[scalar-relativistic LDA] xenon–cesium neutral-atom pair in isolation, for the lowest-energy unrestricted determinant found (remark: unlike r2SCAN's): net number of unpaired spins (0.8 Å apart) = 3, net number of unpaired spins (1.1 Å apart) = 1, net number of unpaired spins (1.3 Å apart) = 1
[optB88-vdW//rev-vdW-DF2] surface reaction Ti(NH)Cl3_ads → TiCl3_ads + NH_ads at the N/Ti-terminated (100) surface of TiN (remark: the same calculation in rev-vdW-DF2 missed its lab check): activation barrier from the adsorbed reactant = 2.49 eV
[RPBE on rescaled rev-vdW-DF2 geometries] Al/Rh-terminated RhAl(110) with one Rh atom 2.3 Å below the surface replaced by Mg (remark: the same calculation in rev-vdW-DF2 missed its lab check on pure metals): substitution energy (Mg taken from solid Mg, Rh returned to solid Rh) = 1.99 eV, segregation energy (from the like site 4.3 Å deep, negative if this site is favored) = -0.68 eV
[transition-state theory on ωB97M-V//r2SCAN+rVV10] amorphous HfO2 film surface with an areal OH density of 6.7/nm², reaction O-[C6H11]* + HfCp(NMe2)3 → O-Hf(C5H5)(NMe2)2* + [C6H11]NMe2 (HfCp(NMe2)3 = (cyclopentadienyl)tris(dimethylamido)hafnium) at a full inhibitor layer of 3-hexyne (bound by hexyne + H* → C6H11*; 2.5 per nm²), lateral cell area 1.19 nm², under 10 Pa of gas (remark: not checked against measurements; a higher saddle may lie on the way; an unconfirmed saddle; one patch of a glass that a learned potential made; with estimated vibrations): log10 of the rate constant of the reaction from the adsorbed state in s⁻¹ (250 °C) = -12.6
[r2SCAN+rVV10] monoclinic P21/c Hf0.5Zr0.5O2, in-plane cell vectors of the polar phase's (011) plane scaled by +3% biaxial strain, own orientation of lowest energy, one special quasi-random Hf16Zr16O64 cell (remark: not checked against measurements): mean static permittivity (at fixed strain) = 20.6, static permittivity normal to the film (at fixed strain, with its long axis at about 45° to the film's normal, its twofold axis in the film's plane and the normal within its obtuse angle) = 21.3, mean optical permittivity = 4.93, lowest principal static permittivity (at fixed strain) = 17.6, middle principal static permittivity (at fixed strain) = 21.9, highest principal static permittivity (at fixed strain) = 22.2
[harmonic transition-state theory on r2SCAN+rVV10//rev-vdW-DF2] splitting of surface-bound SiH2N(CH3)2 into surface-bound N(CH3)2 and SiH2 on the Si-terminated (210) face of TiSi (b shortest, a longest) (remark: the same calculation in rev-vdW-DF2 missed its lab check on barriers): log10 of the forward rate constant in s⁻¹ (200 °C) = 3.6, log10 of the forward rate constant in s⁻¹ (300 °C) = 5.4, log10 of the forward rate constant in s⁻¹ (400 °C) = 6.6, log10 of the backward rate constant in s⁻¹ (300 °C, per site at unit coverages) = 9.1
[r2SCAN ΔSCF] amorphous In-Ga-Zn-O (In:Ga:Zn = 4:2:3), In atom (neighbours O at 2.10, 2.11, 2.16, 2.38 and 2.40 Å; H at 1.88 Å; nearest metal Zn at 2.82 Å; 1.88 Å from the defect) at interstitial H (charge -1; as H on metal; nearest metals In at 1.9 Å, Ga at 2.0 Å, Ga at 2.1 Å, Ga at 2.8 Å and Zn at 3.4 Å) (remark: not checked against measurements; a learned potential made the glass; usually not the lowest form at this charge; without the cell's charged background, about 0.2 eV higher per unit of positive charge): core-level In 3d binding-energy shift (relative to its element's mean in the defect-free film) = -0.09 eV
[r2SCAN ΔSCF on r2SCAN+rVV10 geometries] OH- and H-passivated Ge(100)-2×1 (one of each per dimer, OH lining one side of the row and H the other), surface O atom (bonded to Ge, and to Hf of the adsorbate; level with the adsorbate-free surface's top heavy atom) beside the adsorbed product of the step O-H* + Hf(NEtMe)4 → O-Hf(NEtMe)3* + HNEtMe, adsorption density 0.78 nm⁻² (remark: its lab check passed, but had no case like this; the product may have lower forms): core-level O 1s binding energy (from the vacuum level of the adsorbate-free surface, calibrated to one measured line) = 534.75 eV